* reaction MoO2(acac)2* → MoO2(CH3C(O)CC(CH3)O)(acac)* + H* on Mo(110) precovered with 1.7 acac per nm², 1.75 nm² cell, acac: acetylacetonate: harmonic transition-state theory on optB88-vdW//rev-vdW-DF2 (remark: the same calculation in rev-vdW-DF2 missed its lab check on clean surfaces' barriers; the barrier may be too high, as the path starts above the reactants' lowest state; the layer rearranges into a higher form than its reference, and a lower one may exist; the search may have missed a lower arrangement of the layer; may be too fast, as any rise to the separated fragments isn't counted) log10 k_fwd (s⁻¹) at 200 °C 3.1, log10 k_fwd (s⁻¹) at 300 °C 5.0, log10 k_fwd (s⁻¹) at 400 °C 6.3, log₁₀ of the reaction probability per gas-surface collision at 300 °C, without blocking by the layer 0.0
* reaction Ru(C2H5)Cp(CO)2* + O* → Ru(C2H5)Cp(CO)* + CO2* on Ru(0001) precovered with 7.5 O per nm², lateral cell area: 1.59 nm²: harmonic transition-state theory on optB88-vdW//rev-vdW-DF2 (remark: the same calculation in rev-vdW-DF2 missed its lab check on clean surfaces' barriers; an adsorbed state may be short-lived; the barrier may be far too high, as the path may not begin at the reactant's lowest pose; the barrier may be too low, as DFT didn't follow the whole path; may be too fast, as any rise to the separated fragments isn't counted) log10 of the forward rate constant in site⁻¹ s⁻¹ at 200 °C and unit coverages -7.2, log10 of the forward rate constant in site⁻¹ s⁻¹ at 300 °C and unit coverages -3.7, log10 of the forward rate constant in site⁻¹ s⁻¹ at 400 °C and unit coverages -1.2
* decomposition of adsorbed Ru(CO)4 to adsorbed Ru(CO)3 and adsorbed CO on Al/Ru-terminated RuAl(110): harmonic transition-state theory on optB88-vdW//rev-vdW-DF2 (remark: the same calculation in rev-vdW-DF2 missed its lab check on barriers; a bond is so stretched that an adsorbate may be little more than its pieces; a ligand is bound by another atom than usual; the barrier may be far too high, as the path may not begin at the reactant's lowest pose; it probably has a faster way to split; the saddle is mainly another motion than the bond's breaking; further bonds break past the saddle) log10 k_fwd (s⁻¹) at 200 °C 9.1, log10 k_fwd (s⁻¹) at 300 °C 10.1, log10 k_fwd (s⁻¹) at 400 °C 10.8
* ring opening of adsorbed cyclo[C(CHCH)CHCHCHCH] to CHCHCHCHCCHCH* on Rh(100): harmonic transition-state theory on rev-vdW-DF2 (remark: this method missed its lab check on barriers) log10 k_fwd (s⁻¹) at 200 °C 2.5, log10 k_fwd (s⁻¹) at 300 °C 4.4, log10 k_fwd (s⁻¹) at 400 °C 5.7, log10 k_r (s⁻¹) for the reverse reaction at 300 °C 7.6
* scission of surface-bound CHC(CF3)(O)O into surface-bound CF3C(O)O and CH on Ir(100): harmonic transition-state theory on optB88-vdW//rev-vdW-DF2 (remark: the same calculation in rev-vdW-DF2 missed its lab check on barriers) log10 k_fwd (s⁻¹) at 200 °C 7.9, log10 k_fwd (s⁻¹) at 300 °C 8.9, log10 k_fwd (s⁻¹) at 400 °C 9.6, log10(k_rev/s⁻¹) at 300 °C, per site at unit coverages -2.4
* splitting of chemisorbed HCO into adsorbed CH and an oxygen adatom on Al-terminated Ni2Al3(10-11): harmonic transition-state theory on optB88-vdW//rev-vdW-DF2 (remark: the same calculation in rev-vdW-DF2 missed its lab check on barriers) log10 k_fwd (s⁻¹) at 200 °C 7.0, log10 k_fwd (s⁻¹) at 300 °C 8.1, log10 k_fwd (s⁻¹) at 400 °C 8.9, log10(k_rev/s⁻¹) at 300 °C, per site at unit coverages -10.3
* the reaction Al(C2H5)2Cl* → Al(C2H5)2* + Cl* on Al-terminated D023-ZrAl3(110): harmonic transition-state theory on rev-vdW-DF2 (remark: this method missed its lab check on barriers; a reactant or product has no intact minimum) log10 k_fwd (s⁻¹) at 200 °C 11.1, log10 k_fwd (s⁻¹) at 300 °C 11.4, log10 k_fwd (s⁻¹) at 400 °C 11.6, log10 of the reactive sticking probability at 300 °C 0.0
* reaction Co(acac)2* → Co(acac)* + acac* on Si-terminated CoSi2(111) precovered with 6.1 Co per nm², 1.49 nm² cell, acac: acetylacetonate: harmonic transition-state theory on optB88-vdW//rev-vdW-DF2 (remark: the same calculation in rev-vdW-DF2 missed its lab check on clean surfaces' barriers; the barrier may be too high, as the path starts above the reactants' lowest state; may be too fast, as any rise to the separated fragments isn't counted) log10 k_fwd (s⁻¹) at 200 °C 5.1, log10 k_fwd (s⁻¹) at 300 °C 6.7, log10 k_fwd (s⁻¹) at 400 °C 7.9, log10 of the reactive sticking probability at 300 °C 0.0